When one Ne atom in amorphous HfSiO4 (at one cell's bottleneck, in a ring of 2 Hf, 3 Si and 5 O atoms, centred 2.26 Å from the nearest atom of the undisturbed glass, closest contact Ne to O 2.47 Å, at the transition state) is calculated with r2SCAN+rVV10 (remark: a learned potential made the glass; the top is approximate, as no saddle converged), the Bader charge on Ne is -0.04 e, the largest single-atom displacement of the glass network is 0.20 Å and the glass deformation energy E_def is 0.09 eV. When Pb on Hf's site in monoclinic HfO2 (space group P21/c) (net spin 1 μB at charge +1 and 0 μB at charge 0) is calculated with HSE06 (remark: from an extrapolated curve; such values missed their lab check), the ΔE_rel at q = +1, initial geometry q = 0 is 0.91 eV and the Huang–Rhys factor in charge state +1, starting from the geometry of charge state 0 is 29. When interstitial H in a stack of amorphous HfO2 between TaN(001) electrodes with 4.8 more O per nm² (3.2 Å inside the electrode from interface 1, 8.0×10¹³ per cm²) is calculated with HSE06 (remark: one site in one model), the Bader charge of the H atom is -0.51 e. When the vacancy–Cl complex (V_{O}–Cl_{O}) in corundum (Al2O3) (ground-state structure at each charge state q) is calculated with HSE06 (remark: not checked against measurements), the (1+/0) level relative to the valence band maximum is 6.67 eV, the pressure coefficient of the (+1/0) charge transition level with respect to the valence band edge is 22 meV/GPa and the pressure coefficient of EC − ε(+1/0) is 29 meV/GPa. We ran harmonic transition-state theory on RPBE//rev-vdW-DF2 on CCC* dissociation into C2* and C* on the Al-terminated Al3Ti(110) surface (remark: the surface itself rearranges; the barrier may be too low, as DFT didn't follow the whole path) and found that its log10 of the rate constant of the forward reaction in s⁻¹ at 200 °C is -13.8, its log10 of the rate constant of the forward reaction in s⁻¹ at 300 °C is -9.1, its log10 of the rate constant of the forward reaction in s⁻¹ at 400 °C is -5.8 and its log10 of the reverse reaction rate per site in s⁻¹ at unit coverages and 300 °C is 4.7. When the isolated neutral Zr–Au diatomic system (lowest electronic state identified) is calculated with scalar-relativistic r2SCAN, the excitation energy from the lowest to the next electron configuration found at 1.1 Å is 0.04 eV, the excitation energy from the lowest to the next electron configuration found at 1.2 Å is 0.16 eV, the excitation energy from the lowest to the next electron configuration found at 1.3 Å is 0.23 eV, the excitation energy from the lowest to the next electron configuration found at 1.4 Å is 0.03 eV, the excitation energy from the lowest to the next electron configuration found at 1.5 Å is 0.02 eV and the excitation energy from the lowest to the next electron configuration found at 1.6 Å is 0.02 eV. We ran PBEsol on HSE06 geometries on H at an interstitial site in wurtzite AlN (charge 0, spin 1/2, about C3v symmetry, nucleus: Al with 4 N at 1.89 to 1.90 Å, 2.45 Å from the atom with the most spin, mean of 3 alike) (remark: this charge is never the stable one; the isotropic part lacks core polarization) and found that its a_iso(²⁷Al) is 5.63 MHz and its ²⁷Al anisotropic hyperfine constant b (A∥ = a + 2b) is 1.09 MHz. When the gas-phase reaction Zn(C2H5)Br → Zn(C2H5) + Br is calculated with ωB97M-V//PBE0-D3(BJ) (remark: not checked against measurements), the enthalpy of reaction at 298 K is 390.2 kJ/mol. When Al single atom + V_S(top) in free-standing GaS monolayer is calculated with rev-vdW-DF2 on r2SCAN+rVV10 geometries (remark: the same calculation in r2SCAN+rVV10 missed its lab check), the saddle-point energy for passing through, measured from the free-atom limit is -0.22 eV and the transition-state energy for passing through the sheet, relative to an adatom on the pristine sheet is 0.78 eV. We ran r2SCAN on interstitial Al in amorphous Ti47N33O20 (optimized from starting points in the largest free-volume pockets, avg. over sites) (remark: not checked against measurements; a learned potential made the glass) and found that its solution energy with bulk aluminum as the reference state is 0.04 eV. We ran r2SCAN+rVV10 on adsorbed RuO4 on bare amorphous InGaZnO4 (molecular adsorption, coverage 0.86 nm⁻²) (remark: one small patch, and a learned potential made the glass) and found that its adsorbate net charge from Bader analysis is -0.32 e and its adsorbate-induced shift of the vacuum level is -0.20 eV. When H2_ad on the NiAl(110) facet terminated by both Al and Ni and already bearing Cl adatoms at an areal density of 7.5 nm⁻² (slab cell with a surface area of 0.94 nm²) is calculated with optB88-vdW//rev-vdW-DF2 (remark: the same calculation in rev-vdW-DF2 missed its lab check on clean surfaces), the adsorption energy ΔE_ads (exothermic negative) is -0.11 eV. When gas-phase fragmentation of the PdOBr⁻ anion to O⁻ and neutral PdBr is calculated with ωB97M-V//ωB97X-D3(BJ) (remark: not checked against measurements; unsure, as CCSD(T) disagrees), the dissociation energy at 0 K is 4.04 eV. When the gas-phase dissociation Hf(MeCp)Me(OMe) → Hf(MeCp)(OMe) + CH3 is calculated with r2SCAN-D4//ωB97X-D3(BJ) (remark: not checked against measurements), the 0 K bond dissociation energy is 3.08 eV. We ran r2SCAN molecular dynamics on the recoil ejection of SiH from the surface of Si(100)-(2×1), with one NH2 and one H on each dimer, and every NH2 on the same side of the row (single trajectory, recoil energy 9.659 eV, whole SiH group kicked along the outward surface normal, 3 Si–Si bonds to the surface, group's Si atom 2.28 Å below the topmost atom, 1.18 nm² cell, 0 K) and found that its increase in potential energy at t = 6.85 fs is 1.09 eV, its increase in potential energy at t = 14.22 fs is 3.29 eV, its increase in potential energy at t = 22.77 fs is 5.42 eV, its increase in potential energy at t = 33.27 fs is 6.37 eV, its increase in potential energy at t = 46.27 fs is 6.75 eV and its increase in potential energy at t = 62.04 fs is 6.82 eV. When a freestanding (0001)-oriented film of wurtzite GaN (P63mc, 6 cation layers thick) (3 H⁺ on the negative surface balanced by as many OH⁻ on the positive surface, adsorbed in a 35 Å² (2×2) cell) is calculated with r2SCAN+rVV10 (remark: the same calculation in HSE06 missed its lab check; sensitive to the arrangement of H; the k-mesh can miss a band edge), the ionisation energy I from bulk Ev at the surface with positive bound charge is 6.98 eV and the bulk-referenced ionization potential of the negatively polarized surface is 4.27 eV. When the Si-terminated bare CoSi2(111) surface (outermost trilayer Si-Co-Si) is calculated with RPBE ΔSCF on r2SCAN+rVV10 geometries (remark: its lab check passed, but had no case like this; its calibration, in a metal, may not carry over), the binding energy of cobalt 2p3/2 core electrons in the bulk interior, relative to the Fermi energy and calibrated to one measured line is 778.61 eV. When W on Hf's site in HfZrO4 (space group Pc) (net spin 1 μB at charge -3 and 0 μB at charge -4) is calculated with r2SCAN (remark: a lower electronic state was found; one charge would lose its carrier to a band; such barriers missed their lab check, and real ones can be far lower), the classical e⁻ capture barrier (CCD curve crossing, q_initial = -3) is 0.33 eV and the Marcus barrier for electron capture in charge state -3 is 0.27 eV. We ran PBEsol + Boltzmann transport with a constant mean free path on Na2Ca2Ta3O10 (space group I4/mmm, tetragonal) (cell and coordinates from the r²SCAN meta-GGA) (remark: the same calculation in r2SCAN missed its lab check; the mean Hall coefficient's sign depends on the scattering that is assumed; may not be converged; so anisotropic that a polycrystal's value can lie far from the mean; numerically unsure, as it hardly conducts in one direction) and found that its initial slope dρ_H/dB of the ordinary Hall resistivity for B ∥ a at 295 K (negative if electron-like) is -36.7 ×10⁻¹⁰ m³/C, its low-field ordinary RH (295 K, H ∥ c) is -14.0 ×10⁻¹⁰ m³/C and its ordinary Hall effect (OHE) coefficient averaged over orientations at 295 K (weak field, negative for electrons) is -29.1 ×10⁻¹⁰ m³/C. When antipolar orthorhombic HfO2 (space group Pbca) with an anion-site N fraction of 6.25% and a compensating O-site vacancy fraction of 3.12% (supercell of Hf32O58N4, σij = 0 for all components) is calculated with r2SCAN+rVV10, the effective coordination of Hf atoms is 6.6, the mean bond distance of Hf to its bonded neighbours is 2.131 Å, the effective coordination of N atoms is 3.7, the mean bond distance of N to its bonded neighbours is 2.149 Å, the effective coordination of O atoms is 3.4 and the mean bond distance of O to its bonded neighbours is 2.129 Å. When a bilayer of WSSe (S-W-Se from the bottom) on WSSe (Se-W-S from the bottom) in AbA CbC stacking (stacking listed bottom to top, anions in uppercase) is calculated with HSE06-D3(BJ) on r2SCAN+rVV10 geometries (remark: not checked against measurements; sensitive to the layer spacing, which this method didn't relax), the ΔE relative to AbA BaB stacking is 12.72 meV per unit cell. We ran rev-vdW-DF2 on the reaction NbH3Cp2(g) + 2 SiHCl3(g) + 11/6 H2(g) → NbSi2(s) + CpH(g) + 5/3 CH3CCH(g) + 6 HCl(g) (remark: this method missed its lab check, putting depositions too far uphill) and found that its electronic reaction energy ΔEr is 6.06 eV, its ΔG at 200 °C with each gas at 1 bar is 3.15 eV, its ΔG at 300 °C with each gas at 1 bar is 2.53 eV and its ΔG at 400 °C with each gas at 1 bar is 1.93 eV. When the reaction Ru(tmm)(CO)3 → Ru(tmm)(CO)2* + CO (Ru(tmm)(CO)3 = tricarbonyl(trimethylenemethane)ruthenium) at a full inhibitor layer of acetic acid (bound by AcOH + OH* → C2H3O2* + H2O; 3.9 per nm²), less one molecule per cell, on amorphous Ta2O5 surface bearing 4.7 OH groups per nm² (1.27 nm² supercell, gas pressure 10 Pa) is calculated with transition-state theory on ωB97M-V//r2SCAN+rVV10 (remark: not checked against measurements; from a constrained structure, not a true saddle; one patch of a glass that a learned potential made; other bonds change too; the slab has a lower form; with estimated vibrations), the log10 of the net rate per site in s⁻¹ at 150 °C, ignoring competing reactions is -9.4, the log10 of the net rate per site in s⁻¹ at 250 °C, ignoring competing reactions is -7.6 and the log10 of the net rate per site in s⁻¹ at 350 °C, ignoring competing reactions is -6.5. We ran PBEsol on rutile TiO2 with 2 Bi for Ti and 1 O vacancy in 16 formula units (lowest arrangement found, stress-free, space group Cm, the ideal rutile cell's axes a ≤ b, single domain at 0 K and fixed strain) (remark: the same calculation in r2SCAN+rVV10 missed its lab check; the rutile cell can't hold a distortion that may lower it; seems to include a switch that may be irreversible; the cell is polar, so this may be a frozen ferroelectric's response; undoped rutile TiO2 comes out much too soft) and found that its large-signal permittivity along c over ±1 MV/cm is 361, its field-induced polarization at 1 MV/cm along c (stiffer field polarity) is 11.31 μC cm⁻², its volumetric energy density stored at a c-axis bias of 1 MV/cm of the stiffer polarity is 5.01 J/cm³, its field-induced polarisation along c at 1 MV/cm, softer sense is 52.44 μC cm⁻² and its dielectric energy storage density at 1 MV/cm along the more polarizable of the +c and −c directions is 11.74 J/cm³. When an O atom (bonded to C and Si, and to Ru of the surface) of intact adsorbed SiMe3(OMe) on bare (110) face of RuAl (θ = 1.00 nm⁻²) is calculated with r2SCAN ΔSCF on r2SCAN+rVV10 geometries (remark: its lab check passed, but had no case like this; at best metastable, as a reacted form is lower), the O 1s core-level binding energy relative to EF (calibrated against one experimental peak) is 532.67 eV. When an O atom (in C5CrO5; bonded to C; one of 3 alike) of reacted Cr(CO)6 (split into C5CrO5 (on Ru) and CO (on Ru)) on O(2×2)/Ru(0001) surface with hcp-site O at 1/4 ML coverage (θ = 0.99 nm⁻²) is calculated with r2SCAN ΔSCF on r2SCAN+rVV10 geometries (remark: not checked against measurements; other products may be lower), the ΔBE(O 1s) vs. O bonded to C in Cr(CO)6(g) (adsorbate-free surface work function Φ added) is -2.36 eV, the O 1s initial-state shift vs. C-bound O in Cr(CO)6(g), adsorbate-free surface work function added is -0.11 eV and the O 1s final-state shift (screening part only) vs. C-bonded O in Cr(CO)6(g), after adding the adsorbate-free surface work function is -2.25 eV. When regular network Zn-O bond near the interface of a-InGaZn4O7 with an a-HfO2 overlayer (0.2 Å into the amorphous HfO2 from interface 1, total charge 0, reaction: among the atoms of Zn-O + H2O, a step that breaks O-Hf and O-H and forms Ga-O, Zn-O, Zn-O, O-Hf and O-H) is calculated with r2SCAN+rVV10 (remark: one path at one site in one model; a more direct path may be much lower; not checked against measurements), the Ea,fwd is 0.73 eV. When the gas-phase reaction AuMe3(PEt3) → AuMe3 + PEt3 is calculated with a collision-limit estimate on r2SCAN-D4//PBE0-D3(BJ) (remark: not checked against measurements), the upper-bound log10 k(p→∞) at 200 °C, with k in s⁻¹ is -0.8, the upper-bound log10 k(p→∞) at 300 °C, with k in s⁻¹ is 2.7 and the upper-bound log10 k(p→∞) at 400 °C, with k in s⁻¹ is 5.2. We ran r2SCAN on an In atom (bonded to 5 O; 3.51 Å from the defect) (the lower in coupling of 2 such) at interstitial H (charge +1; as a hydroxyl; nearest metals In at 2.5 Å, In at 2.7 Å, Zn at 2.7 Å, In at 2.9 Å and In at 3.1 Å) in a-In–Ga–Zn–O with cation ratio In:Ga:Zn = 10:1:1 (remark: such values missed their lab check, which had only other elements; a learned potential made the glass) and found that its QCC C_Q for In-115 is -245 MHz and its electric field gradient asymmetry parameter is 0.68. We ran r2SCAN+rVV10 on Ni on the Zn site in zinc blende ZnTe and found that its shortest Ni–Te separation, defect charge 0 is 2.55 Å, its Ni displacement from the ideal lattice site, charge state 0 is 0.10 Å, its shortest Ni–Te separation, defect charge -1 is 2.53 Å and its Ni displacement from the ideal lattice site, charge state -1 is 0.03 Å. We ran PBEsol on Cu_3/1T-HfS2 (monolayer) (without surface reaction) (remark: the same calculation in r2SCAN+rVV10 missed its lab check; the flat form isn't level) and found that its energy of the heaped or upright form less the flat-lying form is -0.21 eV. When gaseous Ta(O)H(OiPr)2 (name: hydridodiisopropoxooxotantalum) is calculated with ωB97M-V//ωB97X-D3(BJ) (remark: not checked against measurements; the ion is at best metastable), the vertical detachment energy of the anion is 0.93 eV.